Computed values

- PbCuO₂ (lead copper oxide) (Cmmm, orthorhombic): vdW-DF-cx minimum optical phonon frequency ω_min at the Γ point (imaginary modes negative) 41.13 cm-1
- Li₂TlAsS₄ (I-42m, tetragonal): DFT (LDA) minimum optical phonon frequency ω_min at the Γ point (imaginary modes negative) 50.06 cm-1, onset energy of strong light absorption (abs. coeff. 10/μm) 2.409 eV, spectral reflectance at 589 nm 27.33 %, index of refraction n for 589 nm light 3.157, absorption index k at 589 nm 0.311, index of refraction n for 193 nm light 1.641
- intermetallic VAu₃ (Pm-3m, cubic): PET-OMat-S (machine-learned potential) minimum optical phonon frequency ω_min at the Γ point (imaginary modes negative) 69.38 cm-1
- SbInO₃ (Pnma, orthorhombic): SevenNet-l3i5 (machine-learned potential) minimum optical phonon frequency ω_min at the Γ point (imaginary modes negative) 75.29 cm-1
- Ag₂ZnSi₂ (silver zinc silicide) (C2/m, monoclinic): DFT (LDA) minimum optical phonon frequency ω_min at the Γ point (imaginary modes negative) 57.76 cm-1
- PbCu₃Te₂Se₂ (Fmm2, orthorhombic): SevenNet-l3i5 (machine-learned potential) minimum optical phonon frequency ω_min at the Γ point (imaginary modes negative) 30.49 cm-1
- intermetallic Ti₃Fe₂Ag (P4/mmm, tetragonal): EAM (force field) minimum optical phonon frequency ω_min at the Γ point (imaginary modes negative) 85.33 cm-1
- HfZr₃SiO₁₀ (R3m, rhombohedral): SevenNet-0 (machine-learned potential) minimum optical phonon frequency ω_min at the Γ point (imaginary modes negative) -428.6 cm-1
- Al5N3As2 (C2): MACE-MPA-0+D3(BJ) (machine-learned potential) minimum optical phonon frequency ω_min at the Γ point (imaginary modes negative) 135.1 cm-1
- ordered Mg₀.₅Zn₀.₅Se₀.₇₅Te₀.₂₅ (P3m1, trigonal): DFT-PBEsol minimum optical phonon frequency ω_min at the Γ point (imaginary modes negative) 31.85 cm-1
- BaCu₂GeS₄ (I222, orthorhombic): DFT-PBEsol minimum optical phonon frequency ω_min at the Γ point (imaginary modes negative) -42.17 cm-1
- RuWMoO₈ (ruthenium tungsten molybdenum oxide) (Cm, monoclinic): MACE-MPA-0 (machine-learned potential) minimum optical phonon frequency ω_min at the Γ point (imaginary modes negative) -249.5 cm-1
- V5Mo2 (I4/mmm): PET-OMat-S (machine-learned potential) minimum optical phonon frequency ω_min at the Γ point (imaginary modes negative) 60.26 cm-1
- HgGaBr₄ (mercury gallium bromide) (P-1, triclinic): PET-OMAD-S+D3(BJ) (machine-learned potential) minimum optical phonon frequency ω_min at the Γ point (imaginary modes negative) 21.83 cm-1
- NaIrS₂ (sodium iridium sulfide) (P-3m1, trigonal): vdW-DF-cx minimum optical phonon frequency ω_min at the Γ point (imaginary modes negative) 137.3 cm-1
- ZnSnSe (zinc tin selenide) (P3m1, trigonal): PET-MAD-S 1.6 (machine-learned potential) minimum optical phonon frequency ω_min at the Γ point (imaginary modes negative) 22.59 cm-1